{"formula": "gallium arsenide", "sg": "F4̄3m", "case": "H in an interstitial site at the As core of the sessile vacancy-type Frank partial, partial with b = 1/3⟨111⟩ bounding a (111) stacking fault, ξ ∥ ⟨110⟩, lowest-energy core of those found, 1 defect per 16.0 Å of line length", "xc": "r2SCAN", "remark": "this method missed its lab check in Si; the clean core has a lower form, which was corrected for; includes the potential of a charged line, which depends on the cell", "binding energy to the dislocation (positive if they attract, charge +1) [eV]": 1.40, "binding energy to the dislocation (positive if they attract, charge -1) [eV]": 1.71}
{"formula": "Si", "sg": "Fd-3m", "case": "interstitial Au at the 30° Shockley partial, Burgers vector 1/6⟨112⟩, line along ⟨110⟩, glide plane (111), core structure: glide set, with its core atoms paired along the line, one defect per 15.4 Å of line", "xc": "dielectric-dependent r2SCAN hybrid on r2SCAN geometries", "remark": "the same calculation in r2SCAN missed its lab check", "binding energy to the dislocation (positive if they attract, charge +1) [eV]": 1.42}